DFT results

formula	symmetry	method	formation energy [eV atom⁻¹]
In5BiSe4	Immm	PBEsol	-0.3